Simulation summary

Compound, Case, Theory, Remark, Result
fluorine substituting for oxygen in amorphous InGaZnO4 generated with a cooling rate of 3 K/ps, "site: O, original bonds: O–Ga 1.84 Å, O–Ga 1.86 Å, O–In 2.20 Å", HSE06 (relaxed in HSE06), a learned potential made the glass; not checked against measurements; one site in one model, "reaction energy of filling the O vacancy (negative if favourable) (from ½F2, charge 0 when empty and +1 when filled, Fermi level at the conduction band minimum) -4.07 eV; reaction energy of filling the O vacancy (negative if favourable) (from ½F2, charge +2 when empty and +1 when filled, Fermi level at the conduction band minimum) -5.95 eV"
substitutional Cl on the O site in amorphous In-Ga-O (In:Ga = 3:1), site-averaged, DD-PBE0, a learned potential made the glass; not checked against measurements; the sites that gave a value needn't be typical, "reaction energy of filling the O vacancy (negative if favourable) (from ½Cl2, charge 0 when empty and +1 when filled, Fermi level at the conduction band minimum) -1.36 eV"
chlorine-on-oxygen substitutional defect in amorphous indium-gallium-zinc oxide (In:Ga:Zn molar ratio of 3:2:1), site-averaged, HSE06 (relaxed in HSE06), a learned potential made the glass; not checked against measurements, "reaction energy of filling the O vacancy (negative if favourable) (from ½Cl2, charge 0 when empty and +1 when filled, Fermi level at the conduction band minimum) -1.81 eV; reaction energy of filling the O vacancy (negative if favourable) (from ½Cl2, charge +2 when empty and +1 when filled, Fermi level at the conduction band minimum) -1.75 eV"